DFT results

Compound; Symmetry; Case; Functional; Remark; Result
oxygen vacancy near the a-Al2O3/a-InGa3Zn2O8 interface; -; in the amorphous Al2O3, 2.0 Å away from interface 1; HISS; "one site in one model; a metastable level in HSE06; the same calculation in HSE06 missed its lab check"; E(+1/0) − EV, with EV of amorphous InGa3Zn2O8 2.96 eV
Al; Fm-3m; cleavage through a sheet of Ti on Al sites in the (111) plane, 3.63 Ti per nm² or 1 per 4 primitive cells of the plane, neutral cell, cut between atomic planes 2.30 Å apart, with Ti in the crystal before cleaving; r2SCAN meta-GGA; -; "Bader charge on Ti 0.89 e; closest Ti-Al contact 2.822 Å; expansion perpendicular to the sheet 0.02 Å"
Ru(0001) surface with a full monolayer of hydrogen adsorbed at fcc sites; -; reaction HfCl4 → HfCl3* + Cl*, 1.01 nm² surface unit cell, gas-phase pressure of 10 Pa; transition-state theory on r²SCAN+rVV10; "this method missed its lab check on sticking probabilities; another reaction may be faster"; "activation energy for reaction out of the adsorbed state from the Arrhenius equation at 250 °C 0.96 eV; log10 of the first-order pre-exponential factor for reaction of the adsorbed species in s⁻¹ at 250 °C 11.8; log10(k/s⁻¹) from the adsorbed state at 250 °C 2.6; decadic logarithm of the reverse reaction rate constant, k in s⁻¹, at 250 °C 5.9; log10(forward TOF / s⁻¹) at 250 °C, without the back reaction -5.6"
4H-SiC; P63mc; potassium interstitial defect, Δμi = 0 for all elements, relative to the elemental phases; HSE06 hybrid DFT; "a lower state may be missing; not checked against measurements"; "formation energy for EF in the middle of the band gap 12.19 eV; energetically most favorable charge state, Fermi level halfway between VBM and CBM 1 e; ΔEf(q = +1) with the Fermi energy at the VBM 10.62 eV"
Cu2O(100) surface bearing 5.6 bridging OH groups per nm², representing the native oxide of copper; -; bis(cyclopentadienyl)dihydridomolybdenum adsorbed, in-plane cell area 1.43 nm²; r²SCAN+rVV10; not checked against measurements; ΔE_ads for the molecularly adsorbed state (negative = stable) -1.07 eV
α-cristobalite SiO2(101) with 4.9 single silanols per nm², then modified (added HCl: 0.6 per nm²); -; recoil ejection of Cl from the surface, T = 0 K, cell area A = 1.63 nm², outward recoil ⊥ surface, Cl bound to 1 surface Si, height −1.59 Å relative to the topmost atom; PBEsol on r²SCAN geometries; not checked against measurements; energy required to fully detach neutral Cl without re-optimisation of any atomic positions 5.28 eV
(001)-oriented silicon with a clean 2×1 surface; -; reaction AsH2C(CH3)3(g) → AsHC(CH3)3* + H* (dissociative adsorption) at facing atoms of two dimer rows (bare Si and bare Si), A_cell = 2.36 nm²; RPBE//r²SCAN+rVV10; not checked against measurements; binding energy of the reactant to the surface (negative if bound) -0.57 eV
freestanding nanosheet of polar Pmn2_1-phase HfO2 with (100) faces and 7 cation layers; -; indexing cell: 3.4 × 5.1 × 3.8 Å, adsorbates: none; r²SCAN+rVV10; "this method missed its lab check; it may have no barrier to the lower form; only metastable"; "surface relaxation of the metal-layer spacing d_1,2 compared with the bulk crystal (first layer outermost, mean of both surfaces) -19.6 %; surface relaxation of the metal-layer spacing d_2,3 compared with the bulk crystal (first layer outermost, mean of both surfaces) 10.8 %; surface relaxation of the metal-layer spacing d_3,4 compared with the bulk crystal (first layer outermost, mean of both surfaces) -2.8 %"
free-standing 2H-MoS2 monolayer with Au at the Mo site; -; -; rev-vdW-DF2; such values missed their lab check; "(0/−1) acceptor level above the valence band 1.29 eV; (0/−1) acceptor level below the conduction band 0.44 eV; defect level ε(0/-1) with respect to the vacuum level -4.87 eV; (−1/−2) double acceptor level above the valence band 2.21 eV; (−1/−2) double acceptor level below the conduction band -0.48 eV; defect level ε(-1/-2) with respect to the vacuum level -3.95 eV"
hydrogen solute at the Σ7 CSL symmetric tilt boundary (321)[-111] in fcc copper; -; area per solute atom of 0.96 nm²; r2SCAN meta-GGA; this method missed its lab check; impurity segregation energy at the preferred site with respect to an interstitial position in bulk Cu (negative = exothermic) -0.16 eV
gaseous Rh(hfac); -; name: (hexafluoroacetylacetonato)rhodium; ωB97X-D3(BJ); a ground state's spin is unsure; zero-point energy 1.836 eV
m-phase (P21/c) HfO2 containing 12.5 at.% Al on a cation basis and compensating V_O on 3.12% of the O sites, with Al successively filling adjacent cation planes parallel to (001) of the polar phase; -; supercell of Hf28Al4O62, σij = 0 for all components; r²SCAN+rVV10; -; "calculated density 9.377 g/cm^3; effective polar phonon frequency 339 cm⁻¹"